| Compound | Theory | Remark | Result |
|---|---|---|---|
| Ga<sub>0.6875</sub>Al<sub>0.3125</sub>N/Al<sub>0.875</sub>In<sub>0.125</sub>N interface, coherently strained to (0001)-oriented AlN | HSE06 + spin-orbit coupling | - | E<sub>c</sub>(Al0.875In0.125N) - E<sub>c</sub>(Ga0.6875Al0.3125N) 0.222 eV; calculated E<sub>g</sub>(Ga0.6875Al0.3125N) 3.965 eV; calculated E<sub>g</sub>(Al0.875In0.125N) 4.462 eV |
| In0.625Al0.125Ga0.25As/In0.25Ga0.75As0.25Sb0.75 on In0.75Al0.25As(001) | HSE06 + spin-orbit coupling | - | E<sub>c</sub>(In<sub>0.25</sub>Ga<sub>0.75</sub>As<sub>0.25</sub>Sb<sub>0.75</sub>) - E<sub>c</sub>(In<sub>0.625</sub>Al<sub>0.125</sub>Ga<sub>0.25</sub>As) 0.434 eV; E<sub>v</sub>(In<sub>0.625</sub>Al<sub>0.125</sub>Ga<sub>0.25</sub>As) - E<sub>v</sub>(In<sub>0.25</sub>Ga<sub>0.75</sub>As<sub>0.25</sub>Sb<sub>0.75</sub>) -0.647 eV; calculated E<sub>g</sub>(In<sub>0.625</sub>Al<sub>0.125</sub>Ga<sub>0.25</sub>As) 0.618 eV; calculated E<sub>g</sub>(In<sub>0.25</sub>Ga<sub>0.75</sub>As<sub>0.25</sub>Sb<sub>0.75</sub>) 0.405 eV |
| Ga<sub>0.75</sub>Al<sub>0.25</sub>N/Ga<sub>0.875</sub>Al<sub>0.125</sub>N interface, coherently strained to (0001)-oriented GaN | HSE06 + spin-orbit coupling | - | E<sub>c</sub>(Ga0.875Al0.125N) - E<sub>c</sub>(Ga0.75Al0.25N) -0.140 eV; calculated E<sub>g</sub>(Ga0.75Al0.25N) 3.683 eV; calculated E<sub>g</sub>(Ga0.875Al0.125N) 3.466 eV |
| SrTi0.75Zr0.25O3/LaGa0.75Al0.25O3 interface, coherently strained to (001)-oriented SrTi0.75Zr0.25O3 | a dielectric-dependent hybrid + spin-orbit coupling | this method failed a lab check: barrier for electrons | E<sub>c</sub>(LaGa0.75Al0.25O3) - E<sub>c</sub>(SrTi0.75Zr0.25O3) 2.170 eV |
| InAs/InAs0.125P0.875 on InAs(001) | HSE06 + spin-orbit coupling | - | E<sub>c</sub>(InAs<sub>0.125</sub>P<sub>0.875</sub>) - E<sub>c</sub>(InAs) 0.403 eV; E<sub>v</sub>(InAs) - E<sub>v</sub>(InAs<sub>0.125</sub>P<sub>0.875</sub>) 0.199 eV; calculated E<sub>g</sub>(InAs) 0.300 eV; calculated E<sub>g</sub>(InAs<sub>0.125</sub>P<sub>0.875</sub>) 0.902 eV |
| Hg<sub>0.1875</sub>Cd<sub>0.1875</sub>Mg<sub>0.625</sub>S<sub>0.5</sub>Se<sub>0.1875</sub>Te<sub>0.3125</sub>/Mg<sub>0.125</sub>Cd<sub>0.875</sub>S interface, coherently strained to (001)-oriented InP | HSE06 + spin-orbit coupling | - | E<sub>c</sub>(Mg0.125Cd0.875S) - E<sub>c</sub>(Hg0.1875Cd0.1875Mg0.625S0.5Se0.1875Te0.3125) -0.334 eV; E<sub>v</sub>(Hg0.1875Cd0.1875Mg0.625S0.5Se0.1875Te0.3125) - E<sub>v</sub>(Mg0.125Cd0.875S) 0.716 eV; calculated E<sub>g</sub>(Hg<sub>0.1875</sub>Cd<sub>0.1875</sub>Mg<sub>0.625</sub>S<sub>0.5</sub>Se<sub>0.1875</sub>Te<sub>0.3125</sub>) 1.927 eV; calculated E<sub>g</sub>(Mg0.125Cd0.875S) 2.309 eV |
| BaTi<sub>0.5</sub>Hf<sub>0.5</sub>O<sub>3</sub>/strontium stannate interface, coherently strained to (001)-oriented KNbO<sub>3</sub> | a dielectric-dependent hybrid + spin-orbit coupling | this method failed a lab check: barrier for electrons | E<sub>c</sub>(SrSnO3) - E<sub>c</sub>(BaTi0.5Hf0.5O3) -0.345 eV |
| AlP0.4375Sb0.5625/GaP0.4375Sb0.5625 on In0.625Al0.375P(001) | HSE06 + spin-orbit coupling | - | E<sub>c</sub>(GaP<sub>0.4375</sub>Sb<sub>0.5625</sub>) - E<sub>c</sub>(AlP<sub>0.4375</sub>Sb<sub>0.5625</sub>) 0.305 eV; E<sub>v</sub>(AlP<sub>0.4375</sub>Sb<sub>0.5625</sub>) - E<sub>v</sub>(GaP<sub>0.4375</sub>Sb<sub>0.5625</sub>) -0.391 eV; calculated E<sub>g</sub>(AlP<sub>0.4375</sub>Sb<sub>0.5625</sub>) 1.259 eV; calculated E<sub>g</sub>(GaP<sub>0.4375</sub>Sb<sub>0.5625</sub>) 1.173 eV |